Computed values

Within LDA on r2SCAN+rVV10 geometries, an isolated slab with 6 metal-atom layers built from bulk P21/c ZrO₂ in the (1̄11) orientation (with 2 H2O taken up on each face, doped with 2 N for O and 1 O vacancy per 44 Å² cell, dopants in the second cation layer) (remark: the same calculation in r2SCAN+rVV10 missed its lab check) is found to have a segregation energy relative to dopants at the film center (negative when segregation is favored) of -0.053 eV per N.